{"formula": "ordered Mg0.75Zn0.25O", "sg": "#221", "case": "uniaxial ε_[111] = -4.5%, ε_⊥ = 0", "xc": "r²SCANh", "calculated smallest direct gap [eV]": 5.387}